- PtCu2O4 (C2/m, no. 12): r²SCAN+U calculated density 8.12 g/cm^3, energy relative to the most stable decomposition products 108 meV/atom